harmonic transition-state theory on RPBE//rev-vdW-DF2 gives the Ir(hfac)(CO)2* → Ir(CF3C(O)CC(CF3)O)(CO)2* + H* step on an iridium(211) surface precovered with 4.4 aluminum atoms per nm² (1.82 nm² cell, hfac: hexafluoroacetylacetonate) (remark: it may split as it lands; the barrier may be too high, as the path starts above the reactants' lowest state; may be too fast, as any rise to the separated fragments isn't counted) a log10 of the rate constant of the forward reaction in s⁻¹ at 200 °C of -10.3, a log10 of the rate constant of the forward reaction in s⁻¹ at 300 °C of -6.4 and a log10 of the rate constant of the forward reaction in s⁻¹ at 400 °C of -3.7.
harmonic transition-state theory on optB88-vdW//rev-vdW-DF2 predicts that RhCl(PF3)2_ads + BH2_ads → Rh(PF3)2_ads + BH2Cl_ads over Rh(100) (remark: the same calculation in rev-vdW-DF2 missed its lab check on barriers; a bond is so stretched that an adsorbate may be little more than its pieces; only an estimate, as no saddle converged; further bonds break past the saddle) has a log10 of the forward rate constant in site⁻¹ s⁻¹ at 200 °C and unit coverages of 3.3, a log10 of the forward rate constant in site⁻¹ s⁻¹ at 300 °C and unit coverages of 4.9 and a log10 of the forward rate constant in site⁻¹ s⁻¹ at 400 °C and unit coverages of 6.0.